Simulation summary

## α-GaN, sulfur–boron complex (S$_\text{N}$–B$_\text{Ga}$)
r2SCAN meta-GGA results
lowest energy found relative to the nearest pair (charge +1, 3.23 Å apart): 1.09 eV
lowest energy found relative to the nearest pair (charge +1, 3.73 Å apart): 0.87 eV
lowest energy found relative to the nearest pair (charge +1, 3.74 Å apart): 0.79 eV
lowest energy found relative to the nearest pair (charge +1, 4.54 Å apart): 0.65 eV

## molybdenite (MoS$_2$) (P6$_3$/mmc), vacancy–chlorine complex (v$_\text{S}$–Cl$_\text{S}$)
r2SCAN meta-GGA results
remark: Cl_S–v_S(+1) has its parts in two layers
lowest energy found relative to the nearest pair (charge +1, 4.44 Å apart): 0.05 eV
lowest energy found relative to the nearest pair (charge +1, 4.77 Å apart): 0.02 eV

## MgO (Fm$\bar{3}$m), titanium–nitrogen complex (Ti$_\text{Mg}$–N$_\text{O}$)
r2SCAN meta-GGA results
lowest energy found relative to the nearest pair (charge +1, 3.64 Å apart): 1.60 eV
lowest energy found relative to the nearest pair (charge +1, 4.7 Å apart): 1.66 eV

## HfSiO$_4$ (I4$_1$/amd), silicon–aluminum complex (Si$_\text{Hf}$–Al$_\text{Si}$)
r2SCAN meta-GGA results
remark: Al_Si–Si_Hf can rearrange into a lower defect
lowest energy found relative to the nearest pair (charge -1, 4.65 Å apart): 0.58 eV

## diamond cubic Si, antimony–platinum complex (Sb$_\text{Si}$–Pt$_\text{Si}$)
r2SCAN meta-GGA results
lowest energy found relative to the nearest pair (charge -1, 3.85 Å apart): 0.01 eV
lowest energy found relative to the nearest pair (charge -1, 4.52 Å apart): 0.22 eV
lowest energy found relative to the nearest pair (charge -1, 5.45 Å apart): 0.30 eV

## hexagonal La$_2$O$_3$, zirconium–nitrogen complex (Zr$_\text{La}$–N$_\text{O}$)
r2SCAN meta-GGA results
lowest energy found relative to the nearest pair (charge 0, 3.68 Å apart): 0.56 eV
lowest energy found relative to the nearest pair (charge 0, 4.59 Å apart): 0.35 eV
lowest energy found relative to the nearest pair (charge 0, 4.64 Å apart): 0.33 eV
lowest energy found relative to the nearest pair (charge 0, 5.39 Å apart): 0.38 eV

## zinc-blende InP (F-43m), C on P's site next to C on P's site
r2SCAN meta-GGA results
lowest energy found relative to the nearest pair (charge -2, 5.91 Å apart): -0.14 eV

## cubic GaAs, magnesium–carbon complex (Mg$_\text{Ga}$–C$_\text{As}$)
r2SCAN meta-GGA results
lowest energy found relative to the nearest pair (charge -2, 4.7 Å apart): 0.16 eV

## cubic Y$_2$O$_3$, aluminum–aluminum complex (Al$_\text{Y}$–Al$_\text{Y}$)
r2SCAN meta-GGA results
lowest energy found relative to the nearest pair (charge 0, 5.31 Å apart): 0.48 eV
lowest energy found relative to the nearest pair (charge 0, 5.35 Å apart): 0.29 eV

## beta-Ga2O3 (C2/m), Ge on Ga's site next to Zr on Ga's site
r2SCAN meta-GGA results
lowest energy found relative to the nearest pair (charge +2, 4.47 Å apart): -0.05 eV

## α-SnO (P4/nmm), vacancy–vacancy complex (v$_\text{Sn}$–v$_\text{O}$)
r2SCAN meta-GGA results
lowest energy found relative to the nearest pair (charge 0, 4.24 Å apart): 0.75 eV
lowest energy found relative to the nearest pair (charge 0, 4.41 Å apart): 0.24 eV

## CaF$_2$ (Fm$\bar{3}$m), vacancy–yttrium complex (v$_\text{F}$–Y$_\text{Ca}$)
r2SCAN meta-GGA results
lowest energy found relative to the nearest pair (charge +2, 4.51 Å apart): -0.20 eV

## wurtzite AlN (P63mc), Sc on Al's site next to Ti on Al's site
r2SCAN meta-GGA results
lowest energy found relative to the nearest pair (charge +1, 4.37 Å apart): 0.07 eV

## cubic diamond (C), germanium–aluminum complex (Ge$_\text{C}$–Al$_\text{C}$)
r2SCAN meta-GGA results
lowest energy found relative to the nearest pair (charge -1, 2.52 Å apart): -3.24 eV
lowest energy found relative to the nearest pair (charge -1, 2.95 Å apart): -3.35 eV
lowest energy found relative to the nearest pair (charge -1, 3.56 Å apart): -3.06 eV

## 4H-SiC, titanium–beryllium complex (Ti$_\text{Si}$–Be$_\text{Si}$)
r2SCAN meta-GGA results
lowest energy found relative to the nearest pair (charge -2, 4.36 Å apart): 0.14 eV

## beta-Si3N4 (P63/m), B on Si's site next to P on Si's site
r2SCAN meta-GGA results
lowest energy found relative to the nearest pair (charge 0, 3.89 Å apart): 0.21 eV